Calculated properties

We ran DFT (PBEsol) on Zr4NiCu3 in P4/mmm (remark: without LO-TO splitting) and found that its top optical phonon is 209 cm⁻¹. When BaSn2 in Imma, no. 74 is calculated with DFT-LDA, the density of states within about 0.2 eV of the Fermi level is 0.468 states/eV per atom. We ran r2SCAN meta-GGA on Al3Bi2GaSb2 in Fmm2, no. 42 and found that its lowest optical phonon at the zone centre (negative if imaginary) is 54.06 cm⁻¹. We ran r2SCAN meta-GGA on Bi2MgO6Zr in R-3, no. 148 (remark: doubtful) and found that its hole mass (harmonic mean over directions) is 1.822 m_e. When CuPtTi4 in Cmmm, no. 65 is calculated with r2SCAN meta-GGA, the density of states within about 0.4 eV of the Fermi level is 0.760 states/eV per atom and the highest zone-centre vibration of the computed cell is 326.6 cm⁻¹. When KLaSe2 in R-3m, no. 166 (on the lattice of KSmSe2) is calculated with HISS, the theoretical band gap is 3.15 eV. When MgYNO in P4/mmm is calculated with DFT-LDA, the bulk modulus is 169 GPa. When NbTa in Cmmm is calculated with r2SCAN meta-GGA, the density of states within about 0.2 eV of the Fermi level is 1.359 states/eV per atom, the mean Fermi velocity is 5.507 10⁵ m/s, the Drude plasma energy (mean over directions) is 8.723 eV and the resistivity times mean free path, ρλ (mean over directions) is 4.238 10⁻¹⁶ Ω m².